DFT results

When Y12Ni2Zn5 [No. 71] is calculated with r2SCAN, the energy of formation is -0.2 eV per atom.